First-principles data

According to DFT (PBE), tetragonal Li2MnCoAs2 (space group P-4m2) (remark: doubtful) has a formation energy of -0.48 eV per atom. At the DFT (r2SCAN) level, monoclinic Al12P9Sb2As (space group Cm) shows a formation energy of -0.61 eV per atom. At the r²SCAN+rVV10 level, orthorhombic Ti2CTeSe (space group Cmcm) (remark: doubtful: it includes the strain energy of another functional's geometry) shows a formation energy of -0.70 eV per atom. According to PBE+D3, hexagonal NaSrP (space group P-62m) has a formation energy of -0.88 eV per atom.